* HCl-adsorbed anatase TiO2(001) (10.9 HCl/nm², initially bare), removal of one surface atom as TiCl4(g), 1.28 nm² surface cell: r2SCAN+rVV10 (remark: not checked against measurements; a rebuilt layer, which a real surface needn't reach; an upper bound; the starting surface has a lower form) lowest removal energy found among the sites, with any ligands supplied by the surface 0.88 eV
* cyclo-[C(CHC)CCHCHCH] on Al-terminated Ni2Al3(10-11): rev-vdW-DF2 adsorbate net charge from Bader charge analysis -3.49 e, adsorption-induced work function shift Δφ for a surface area of 1.21 nm² per adsorbate 0.14 eV, highest harmonic vibrational frequency of the adsorbate 3111 cm^-1
* third transition state in the aqueous cleavage of the Ge-Ge bond of Ge(OGeH3)2(GeH3)-GeH3 (a cluster model of germanium under its native oxide) by F⁻, 3 further explicit waters, etchant at 1 mol/L, direct path with no adduct; at this point: H transfer: B3LYP-D4/C-PCM Ge-Ge bond distance (bond to the leaving group) 4.312 angstrom, magnitude of the imaginary frequency ν‡ 1339 cm^-1
* interstitial H near the interface of Al2O3 on cation-terminated In0.5Ga0.5As(001), 4.4 Å into the amorphous Al2O3 from interface 1, the upper cation-terminated (001) face of In0.5Ga0.5As against Al2O3, bonded to 1 O at charge +1, bonded to 1 Al at charge -1: TASK (remark: one site in one model; shallow levels aren't counted; its depth differs with its charge) charge state stable throughout the band gap of In0.5Ga0.5As 1 e
* 1T-hafnium disulfide, substitutional cobalt on the hafnium site: DFT-HSE06 (remark: this method missed its lab check) upper limit of the stable charge-state range 0.00 e, lowest thermodynamically stable charge state -2 e
* zinc-blende GaP (F-43m), vacancy of Ga next to interstitial H, charge 0, spin 1, about C3v symmetry, nucleus: P with 3 Ga at 2.34 to 2.36 Å, with the most spin, mean of 3 alike: r2SCAN on HSE06 geometries (remark: the isotropic part lacks core polarization) isotropic hfcc a(³¹P) 219 MHz, b(³¹P) (A∥ = a + 2b) 67.9 MHz
* elementary step Si2Cl6* → SiCl2SiCl3* + Cl* on NiSi(111) (Ni/Si termination) precovered with 1.9 cyclopentadienyl (Cp) per nm², surface cell area 1.54 nm²: harmonic transition-state theory on RPBE//rev-vdW-DF2 (remark: may be too fast, as any rise to the separated fragments isn't counted) base-10 logarithm of the reaction probability per incident gas molecule at 300 °C, if not blocked by the layer -18.5
* the aqueous cleavage of the Al-N bond of Al(OH)2(H2O)-NHAl(OH)2(H2O) (a cluster model of AlN) by oxalic acid, 3 further explicit waters, etchant at 1 mol/L, a path on which the metal first binds the new group: ωB97M-V/SMD//B3LYP-D4 (remark: this method missed its lab check; the change with temperature is unreliable; the metal has fewer neighbors than in many solids, so may react far more easily than its film; the metal may hold too few waters; ωB97M-V's barriers on metals are below measured ones; forms with a further bridge, which can be much lower, were left out) ΔG‡ at 80 °C (maximum rise in G from the reactants or any prior minimum) 72.2 kJ/mol, decadic logarithm of the Eyring–Polanyi rate per bond in s⁻¹ at 80 °C with etchant at 1 mol dm⁻³ 2.2
* AlN(0001) slab with three F adatoms per four first-layer Al atoms, In atom (bonded to 2 C, and to F of the surface) of intact adsorbed InMe3, at a coverage of 1.00/nm²: r2SCAN ΔSCF on r2SCAN+rVV10 geometries (remark: its lab check passed, but had no case like this; the slab has an unscreened polarization field; partly dissociated, with a bond stretched by over 18%; the slab's own field lowers the top's lines by roughly 0.55 eV against the substrate's; its calibration, in a metal, may not carry over; at best metastable, as a reacted form is lower; a bond of the surface opens) In 3d5/2 binding energy (referenced to the vacuum level of the adsorbate-free surface, calibrated to one measured line) 452.23 eV
* gaseous MoO3, name: molybdenum trioxide: binary-encounter-Bethe (BEB) theory on G0W0 levels//ωB97X-D3(BJ) (remark: not checked against measurements) electron-impact total ionization cross section (TICS) at 12 eV 0.0636 Å², electron-impact total ionization cross section (TICS) at 15 eV 0.864 Å², electron-impact total ionization cross section (TICS) at 20 eV 2.85 Å², electron-impact total ionization cross section (TICS) at 30 eV 5.58 Å², electron-impact total ionization cross section (TICS) at 50 eV 8.15 Å², electron-impact total ionization cross section (TICS) at 70 eV 9.06 Å²
* As2Se3 glass, reaction As-As + HF → As-F + H-As of one molecule with one As-As bond, at one typical 2.51 Å bond, attacked As bonded to 2 Se and 1 As, leaving As bonded to 2 Se and 1 As at 94° and 101° to the bond: transition-state theory on r2SCAN+rVV10 (remark: not checked against measurements; a learned potential made the glass; the highest of 3 saddles; a higher saddle may lie on the way; no tunnelling or back reaction) log10(A/s⁻¹) at 900 °C (ZPE term included in A) 12.6
* Ga2O3 in the amorphous phase, Ga atom (neighbours O at 1.95, 2.00, 2.09, 2.32 and 2.34 Å; H at 1.55 Å; nearest metal Ga at 3.07 Å; 1.55 Å from the defect) at interstitial H (charge -1; as H on metal; nearest metals Ga at 1.6 Å, Ga at 2.8 Å, Ga at 2.9 Å, Ga at 3.0 Å and Ga at 3.2 Å): DFT-r2SCAN (remark: not checked against measurements; a learned potential made the glass; usually not the lowest form at this charge; without the cell's charged background, about 0.2 eV higher per unit of positive charge; with the core hole its sign may differ) Ga 1s binding energy shift in the initial-state approximation, relative to the Ga mean in the pristine film 0.10 eV, initial-state ΔBE(Ga 1s) vs. the same atom without the defect -0.82 eV
* gaseous n-C3F7OCF=CF2, name: perfluoro(propyl vinyl ether): G0W0@ωB97X-D3(BJ)//ωB97X-D3(BJ) BE of occupied level 1 (levels counted from the highest, degeneracies grouped) 10.7 eV, BE of occupied level 2 (levels counted from the highest, degeneracies grouped) 13.8 eV, BE of occupied level 3 (levels counted from the highest, degeneracies grouped) 14.2 eV, BE of occupied level 4 (levels counted from the highest, degeneracies grouped) 15.6 eV, BE of occupied level 5 (levels counted from the highest, degeneracies grouped) 16.2 eV, BE of occupied level 6 (levels counted from the highest, degeneracies grouped) 16.7 eV
* CuAu-type GaInAs2, substitutional antimony on the gallium site, ordered alloy, lowest-energy configuration for each charge state: DFT-r2SCAN (remark: not checked against measurements) lowest eigenvalue of the elastic dipole tensor in charge state +1, with the Fermi level at the VBM (positive for lattice expansion) 5.9 eV, elastic dipole tensor, middle principal component, q = +1, EF at VBM, positive if the defect expands the lattice 9.3 eV, largest principal value of the elastic dipole tensor in charge state +1 with the Fermi level at the VBM (positive for lattice expansion) 9.3 eV
* vacuum-separated Hf0.5Zr0.5O2 (101) slab containing 3 cation planes and constructed from the tetragonal structure (space group P42/nmc), hkl referred to a 3.6×3.6×5.2 Å cell, Hf/Zr alternating planes, in-plane cell optimized but areas taken as cut, clean surfaces: r2SCAN+rVV10 (remark: not checked against measurements) E_surf (mean of both faces) 1.20 J m⁻²
* Rh_3 cluster on the clean m-ZrO2(-111) surface, most favorable adsorption geometry found, cluster unreacted with the surface: rev-vdW-DF2 (remark: the same calculation in r2SCAN+rVV10 missed its lab check; rests on an intact structure that is metastable against reacting with the surface) Eb/n relative to isolated adatoms (positive = attractive) 0.79 eV, ΔE for detaching one adatom to infinite separation on the surface 0.91 eV